When GeS2 in P41212 is calculated with GGA-PBEsol, the static εr is 10.6.
When B2 NiMn in Pm-3m (uniaxial strain ∥ [111]: +4.5%, transverse dimensions constant) is calculated with GGA-PBEsol (remark: without LO-TO splitting), the maximum zone-center phonon frequency (no LO-TO splitting) is 249 cm⁻¹.
When InAl3As4 in P-43m (+0.8% uniaxial strain along [001]) is calculated with r²SCAN (remark: without LO-TO splitting), the maximum zone-center phonon frequency (no LO-TO splitting) is 369 cm⁻¹.
We ran rVV10 on titanium fluoride (TiF) in R-3m (at 3 GPa) (remark: without LO-TO splitting) and found that its maximum zone-center phonon frequency (no LO-TO splitting) is 527 cm⁻¹.
We ran DFT-LDA on MgAuPdZn intermetallic in F-43m and found that its electronic density of states near the Fermi level (within about 0.2 eV) is 0.319 states/eV per atom and its average Fermi velocity is 10.96 10⁵ m/s.
We ran GGA-PBEsol on titanium zirconium nitride (Ti4ZrN4) in I4/m (remark: without LO-TO splitting) and found that its maximum zone-center phonon frequency (no LO-TO splitting) is 582 cm⁻¹.
We ran PET-OMat-S (machine-learned potential) on cadmium mercury zinc telluride (CdHg3ZnTe5) in R3m and found that its ΔEf is -0.27 eV/atom.
When ZnTl2Se4 in I-4 is calculated with r²SCAN+D3(BJ), the hole conductivity effective mass (directional harmonic mean) is 0.181 mₑ.
When scandium indium sulfide (ScInS2) in R3m (biaxially strained by -3.6% in the (0001) plane) is calculated with r²SCAN, the volume per atom is 21.5 Å^3/atom.
When Ga3AlPAs3 in R3m (-2.4% biaxial strain in the (11-20) plane) is calculated with HSE, the strain perpendicular to the (11-20) plane is 1.432 %.
When Cs2SrZn2Se4 in C2/m is calculated with r²SCAN, the mean nearest-neighbour distance of Se is 2.469 Å.
We ran DFT-LDA on Ti3Mn2Fe in P4/mmm (+3% biaxial strain in the (001) plane, other dimensions held) and found that its electronic density of states near the Fermi level (within about 0.2 eV) is 0.988 states/eV per atom, its spin polarization near EF is -14.95 % and its maximum site-projected spin moment is 0.520 μ_B.
When Ba2CrSbO6 in Fm-3m (biaxially strained by -0.75% in the (111) plane) is calculated with HSE, the net magnetic moment μ is 0.30 μB per atom.
We ran DFT-LDA on sodium gallium arsenide (NaGaAs) in C2/m (at 6 GPa) and found that its lowest zone-center optical phonon frequency (negative if imaginary) is 78.87 cm⁻¹.
When SnPd2Cu intermetallic in Fm-3m is calculated with GGA-PBEsol, the electronic density of states near the Fermi level (within about 0.2 eV) is 0.383 states/eV per atom and the average Fermi velocity is 9.153 10⁵ m/s.
When 2H-SiC in P63mc (+1.6% uniaxial strain along [1-100], other dimensions held) is calculated with B1WC, the computed electronic band gap is 3.20 eV. When unstrained SiC (2H, P63mc) is measured, the band gap is 3.2 eV.
We ran HSE on Ta3TiMo2 in P4/mmm and found that its electronic density of states near the Fermi level (within about 0.2 eV) is 0.824 states/eV per atom.
When SnMoS2Se2 in P-6m2 is calculated with rSCAN (remark: doubtful: it includes the strain energy of another functional's geometry), the ΔEf is -0.42 eV/atom.
We ran r²SCAN+rVV10 on GeSbSe3 in R3m and found that its volume per atom is 24.7 Å^3/atom.
We ran HSE on lithium titanium telluride (LiTiTe2) in P-3m1 and found that its maximum site-projected spin moment is 0.976 μ_B.
When cubic CdSe in F-43m (+2% biaxial (110) strain at constant perpendicular cell length) is calculated with PET-MAD-S 1.6 (machine-learned potential), the elastic strain energy is 7.525 meV atom⁻¹ and the mean in-plane stress (negative in compression) is 2.000 GPa.
We ran r²SCAN on MgAgSn intermetallic in F-43m and found that its volume per atom is 22.7 Å^3/atom.
We ran HSE on Cs4BaSr3Bi4 intermetallic in I-42m and found that its lowest zone-center optical phonon frequency (negative if imaginary) is 23.95 cm⁻¹.
We ran GGA-PBEsol on CsBrF6 in R-3m and found that its lowest zone-center optical phonon frequency (negative if imaginary) is 26.03 cm⁻¹, its ⟨ε∞⟩ is 2.282, its long-wavelength index of refraction (isotropic average) is 1.510 and its Δn (ne − no) is 0.006.
We ran evGW0@PBEsol on barium bismuth oxide (BaBi2O4) in Cmcm and found that its computed lowest direct bandgap is 2.066 eV.
We ran rMS-RPBEl on Ba2SrZn intermetallic in P4/mmm and found that its volume per atom is 48.6 Å^3/atom.
When ZrTi3N4O2 in Cm is calculated with r²SCANh, the volume per atom is 11.5 Å^3/atom.
We ran N12 on LiTlS in P3m1 (remark: without LO-TO splitting) and found that its maximum zone-center phonon frequency (no LO-TO splitting) is 377 cm⁻¹.
When SrAuAg in P-6m2 is calculated with r²SCAN, the unit-cell parameter a is 4.737 Å, the c-axis length is 4.013 Å, the density ρ is 8.357 g/cm³ and the ⟨dNN⟩ is 2.954 Å.
When NbW4Mo in C2/m (-3% uniaxial strain along [010]) is calculated with r²SCAN, the lowest zone-center optical phonon frequency (negative if imaginary) is 141.3 cm⁻¹.
We ran vdW-DF-C09 on barium palladium oxide (BaPdO3) in Pm-3m and found that its computed electronic band gap is 0.00 eV.
We ran MACE-MPA-0 (machine-learned potential) on YNiCu in P-6m2 and found that its volume per atom is 18.0 Å^3/atom.